| Compound | Symmetry | Case | Method | Remark | Result |
|---|---|---|---|---|---|
| amorphous InGaZnO4 quenched at 270 K/ps | - | Zn atom (bonded to 5 O; to 4 O without the defect; 3.02 Å from the defect) at an O vacancy (charge +2; the missing O was bonded to 1 Ga and 2 Zn; nearest metals Ga at 2.0 Å, Ga at 3.0 Å, Zn at 3.0 Å, Zn at 3.0 Å and Ga at 3.1 Å) | DFT (r2SCAN) | such values missed their lab check; a learned potential made the glass; includes a lasting rearrangement of the glass | ⁶⁷Zn quadrupolar coupling constant C_Q 15.2 MHz; quadrupole asymmetry parameter η 0.39 |
| alpha-quartz SiO2 | P3_221 | interstitial platinum, charge +1, spin 1/2, about C2 symmetry, nucleus: Si with 4 O at 1.60 to 1.64 Å, 3.28 Å from the atom with the most spin, mean of 2 alike | DD-PBE0 on HSE06 geometries | - | atomic spin population (Voronoi partitioning) -0.001 electrons |